HSE run on Ga1 Hf3 Sb2 Zr3 in #189, (10-10)-oriented surface, film 19.5 angstroms in thickness finished: work function Φ = 3.60 eV
r2SCAN-L run on Co1 Ni2 Si4 Ti2 in #164, neutral Ni monovacancy (V_Ni), 36-atom host supercell finished: density of states N(E) averaged over approximately EF ± 0.4 eV = 0.495 states/eV per atom
MACE-MPA-0 (machine-learned potential) run on B3 Ta1 Ti1 in #63, neutral antisite Ta on the Ti sublattice (Ta_Ti), 50-atom simulation cell, with respect to the elemental phases finished: E_f = 0.76 eV
SOGGA run on Sc1 Se2, substitutional Zr impurity at the Sc site (Zr_Sc) in a sheet, 1 of 12 replaced (remark: doubtful: it includes the strain energy of another functional's geometry) finished: ΔE_sub = 0.74 eV